Simulation summary

Calculations on the band of the Si-H stretch of SiH bonded to three Si (one mode per cell) at the reacting site after the step Si2H6(g) → Si2H5* + H* (at the two atoms of one dimer (bare Si and bare Si)) on bare silicon (001) surface with a 2×1 reconstruction (2.4 nm² cell) with DFT-PBEsol (remark: the product may have lower forms) yield a harmonic wavenumber of 2086 cm-1. With DFT-PBEsol, we obtain for the band of the symmetric Ru-C stretch of CH bonded to two C and Ru (one mode per cell) at the reacting site after the step O-H* + RuCp2 → O-Ru(C5H5)* + CpH on α-cristobalite SiO$_{2}$(101) surface with 4.9 single silanol groups per nm² (1.6 nm² cell) (remark: such values missed their lab check in r2SCAN+rVV10; the product may have lower forms; less sure, as it couples to atoms that were held) a harmonic wavenumber of 439 cm-1.